crystal	case	functional	remark	dipole potential step (upper vacuum relative to lower vacuum) [mV]	rigid-layer shear mode frequency [1/cm]	rigid-layer breathing mode frequency [1/cm]	valence-band splitting Δv(K) between the two highest bands [meV]	interlayer electrostatic potential difference (top minus bottom, averaged over each layer's atoms) [mV]
bilayer of H-WSeTe (Te-W-Se from the bottom) on H-WSeTe (Se-W-Te from the bottom) in AbA BcB stacking	stacking listed bottom to top, anions in uppercase	optB86b-vdW	not checked against measurements	-29.9	13.5	22.5	49	-26.7